According to r2SCAN, copper replacing gallium (Cu$_{Ga}$) in zinc-blende GaAs (F$\bar{4}$3m) (remark: the spin is unsure) has a number of unpaired electrons in the -1 charge state of 1, a number of unpaired electrons in the -2 charge state of 0.0 and an on-site magnetic moment of Cu in the -1 charge state, integrated over the PAW sphere of 0.17 Bohr magnetons. According to r²SCAN+rVV10, a boron interstitial (B$_{i}$) in 2H-MoS$_2$ (P6$_3$/mmc) (remark: the spin is unsure; a lower state may be missing) has a number of unpaired electrons in the +3 charge state of 0.0, a number of unpaired electrons in the +2 charge state of 1, a number of unpaired electrons in the +1 charge state of 0.0, a number of unpaired electrons in the -1 charge state of 0.0, a number of unpaired electrons in the -2 charge state of 1 and an on-site magnetic moment of B in the +2 charge state, integrated over the PAW sphere of 0.10 Bohr magnetons.